formula & case & theory & remark & E_a relative to separately adsorbed reactants [eV] \\
\hline
RuCl₂(a) + H(a) → RuCl(a) + HCl(a) on RuAl(100) (Al-terminated) & - & r2SCAN+rVV10//rev-vdW-DF2 & the same calculation in rev-vdW-DF2 missed its lab check; only an estimate, as no saddle converged & 1.60 \\
surface reaction WO₂Cl₂* + Si* ⟶ WO₂Cl* + SiCl* on the W(110) slab & - & optB88-vdW//rev-vdW-DF2 & the same calculation in rev-vdW-DF2 missed its lab check; a pose with a barely broken bond is lower & 0.56 \\
reaction Ru(cymene)(chd)* + O* → Ru(cymene)* + cyclo[CH(O)CH2CH2CHCHCH]* on Ru(0001) & chd: 1,3-cyclohexadiene, cymene: p-cymene & rev-vdW-DF2 & this method missed its lab check; the path may rise further; the barrier may be too low, as DFT didn't follow the whole path; only an estimate, as no saddle converged & 2.96 \\
reaction SiCH3* + H* → CH4* + Si* on Si-terminated TiSi(210) (axes b < c < a) & - & RPBE//rev-vdW-DF2 & a lower path, on which other bonds change too, may exist & 1.81 \\